DFT results

the rubidium tin hydride RbSnH2 [C2] (using the RbGeH2 cell parameters) was studied in N12-SX, where its calculated band gap equals 2.65 eV. Within hybrid DFT (HSE06), the potassium lithium yttrium iodide K2LiYI6 [R3] is found to have a calculated minimum direct energy gap of 4.386 eV. Li3PSe3S [Cm] was studied in BEEF-vdW, where its V/N equals 22.4 A^3/atom. intermetallic BaIn2 [Imma] was studied in SevenNet-l3i5 (machine-learned potential), where its V/N equals 33.8 A^3/atom. Within r²SCAN+D3(BJ), MgAt2 [P42/nmc] is found to have a calculated band gap of 2.74 eV. Within HSE06+D3(BJ), ordered NbTe0.5Se1.5 [P3m1] is found to have a calculated band gap of 0.00 eV. Within DFT (r2SCAN), InAl3Ga3P4Sb3 [Cm] (+3% (001) biaxial strain, out-of-plane dimension fixed) (remark: without LO-TO splitting) is found to have a highest optical phonon frequency at Γ of 389 cm-1. Within DFT (r2SCAN), the magnesium copper oxide MgCu2O4 [Pmna] is found to have a crystallographic density Dx of 4.922 g/cc, a mean distance to the closest neighbouring atom of 1.852 Å, a unit cell dimension a of 5.097 Å, a b lattice parameter of 3.288 Å, a c lattice constant of 8.673 Å and an average of the 8 shortest interatomic distances from the Mg site of 2.312 Å. Within DFT (r2SCAN), ordered Ga0.8Al0.2As [R3m] (using the Ga4AlP5 cell parameters) is found to have a mean distance to the closest neighbouring atom of 2.362 Å and an average of the 4 shortest interatomic distances from the As site of 2.363 Å. Within r²SCAN+SOC, In4NAs3 [P3m1] (under 3 GPa pressure) is found to have a near-Fermi-level density of states (DOS, window half-width ≈ 0.2 eV) of 0.065 states/eV per atom. In3Ga2Al2As7 [I-4m2] was studied in DFT (r2SCAN), where its formation energy from the elements equals -0.46 eV/atom. the lithium rhodium telluride LiRhTe2 [P-3m1] was studied in optB86b-vdW, where its V/N equals 21.3 A^3/atom. ordered Cd0.5Zn0.5Al2O4 [R3m] was studied in r²SCAN+rVV10, where its conduction-band effective mass equals 0.34 m_e. Within hybrid DFT (HSE06), TaNb2S2Se4 [P3m1] (using the TaPt2S2Se4 cell parameters) is found to have a calculated band gap of 0.00 eV. Within RPA@r²SCAN, InS [R-3m] is found to have a formation energy from the elements of -0.73 eV/atom. When InS (Pnnm) is measured, the formation enthalpy is -133.9 kJ/mol (298 K). ordered ScP0.25As0.75 [Cmmm] (+3% [010] uniaxial strain, lateral dimensions fixed) was studied in DFT (r2SCAN), where its frequency of the lowest Γ-point optical mode (negative values denote imaginary frequencies) equals 114.3 cm-1. SrBa2PbTeSe3 [Pm] was studied in hybrid DFT (HSE06), where its formation energy from the elements equals -1.77 eV/atom. ordered BeZn1.5Cd0.5SeTe2 [C2] (uniaxial strain ε = +2% along [100]) was studied in PET-OMat-S (machine-learned potential), where its V/N equals 26.3 A^3/atom. PbGe3Si2N8 [R-3m] was studied in DFT (r2SCAN), where its V/N equals 10.2 A^3/atom. intermetallic TaMo5Rh2 [P-4m2] (using the TaV5Rh2 cell parameters) was studied in HSE03+SOC, where its near-Fermi-level density of states (DOS, window half-width ≈ 0.2 eV) equals 0.900 states/eV per atom. SbSAt [P21/m] was studied in hybrid DFT (HSE06), where its calculated band gap equals 1.73 eV. Within evGW0@r²SCAN, NaC2S2 [C2/m] is found to have a calculated minimum direct energy gap of 3.200 eV. Within DFT (PBEsol), intermetallic PtNiAl2 [Fm-3m] (remark: without LO-TO splitting) is found to have a highest optical phonon frequency at Γ of 320 cm-1. Within SevenNet-0 (machine-learned potential), intermetallic MoZnAl2 [I-4m2] is found to have a frequency of the lowest Γ-point optical mode (negative values denote imaginary frequencies) of 100.1 cm-1.